Computed values

crystal  system  theory  remark  result
bare Rh(111)  Mo atom (bonded to 6 F, and to Rh of the surface) of intact adsorbed MoF6, coverage 1.01 per nm²  r2SCAN+rVV10  -  smallest bonded Mo–F distance 1.85 Å; longest Mo–F bond length 2.10 Å; adsorbate–substrate bond distance d(Mo–Rh) 2.28 Å; z coordinate relative to the highest non-hydrogen atom of the slab without adsorbate 2.3 Å
clean NiSi(010) (Pnma setting, b the shortest axis)  Mo atom (in F5Mo; bonded to 5 F, and to Si and Ni of the surface) of reacted MoF6 (split into F4Mo (on Ni and Si) and 2 × F (on Si)), surface coverage 0.89 nm⁻²  r2SCAN+rVV10  the thin slab distorts; the surface is metastable, as it has a lower form; other products may be lower  smallest bonded Mo–F distance 1.85 Å; longest Mo–F bond length 2.39 Å; adsorbate–substrate bond distance d(Mo–Si) 2.51 Å; adsorbate–substrate bond distance d(Mo–Ni) 2.78 Å; z coordinate relative to the highest non-hydrogen atom of the slab without adsorbate 1.9 Å
hydroxylated α-Al2O3(0001) (15.3 bridging OH/nm²)  Mo atom (in F4HMoO; bonded to 4 F and O, and to O of the surface) of the adsorbed product of the step O-MoF5* + H2O → O-MoF4(OH)* + HF (earlier: MoF6 binds at O-H and loses F as HF), surface coverage 0.73 nm⁻²  r2SCAN+rVV10  the product may have lower forms  smallest bonded Mo–F distance 1.84 Å; longest Mo–F bond length 1.90 Å; d(Mo–O) 1.93 Å; adsorbate–substrate bond distance d(Mo–O) 1.75 Å; z coordinate relative to the highest non-hydrogen atom of the slab without adsorbate 2.3 Å
bare W(110)  Mo atom (bonded to 6 F) of intact adsorbed MoF6, coverage 0.88 per nm²  r2SCAN+rVV10  partly dissociated, with a bond stretched by over 18%; at best metastable, as a reacted form is lower  smallest bonded Mo–F distance 1.85 Å; longest Mo–F bond length 2.28 Å; z coordinate relative to the highest non-hydrogen atom of the slab without adsorbate 2.7 Å